Calculated properties

## Ba8SiGeBr8 in P-1, triclinic
PBEsol results
mixing energy relative to Ba4SiBr4 and Ba4GeBr4 in the C2/m structure: -0.012 meV/atom